Crystal, Space group, System, Theory, Remark, Energy per atom referenced to the Pmm2 atomic arrangement [meV per atom]
Ti2SSe3, No. 8, -, TM, doubtful: it includes the strain energy of another functional's geometry, -4.664
AlGaS2Te, No. 78, -, HSE06, -, -0.066
Zn6SSe2Te3, No. 38, -, HSE06, -, 0.513
CoRuNi2, No. 6, -, BEEF-vdW, doubtful: it includes the strain energy of another functional's geometry, 5.218
Y2ScGaN4, No. 69, -, HSE06, -, 5.725
In2GaBP4, No. 39, -, LDA, doubtful: it includes the strain energy of another functional's geometry, -30.07
BeZnSeTe, No. 46, -, PBEsol, -, 2.554
Zn3HgSe4, No. 25, Pm order, SevenNet-0 (machine-learned potential), -, 0.000
Cu4In3Bi, C2/c, -, optB86b-vdW, doubtful: it includes the strain energy of another functional's geometry, -2.137
GaInPAs, No. 17, -, MACE-MPA-0 (machine-learned potential), -, -2.204
MoSi3C4, No. 42, Aem2 order, r2SCAN, doubtful, 35.02
CdHgSSe, No. 119, -, PBEsol+D3, doubtful: it includes the strain energy of another functional's geometry, -0.677
MnFe3B4, No. 8, -, MACE-MPA-0 (machine-learned potential), -, -1.900
ScCoBC, Pm, Pm order with 33% unlike pairs, r2SCAN, -, -17.43
InAl3As4, No. 7, -, LDA, doubtful: it includes the strain energy of another functional's geometry, 0.712
In4P2BiSb, No. 6, Pm order with 83% unlike pairs, LAK, doubtful: it includes the strain energy of another functional's geometry, 0.494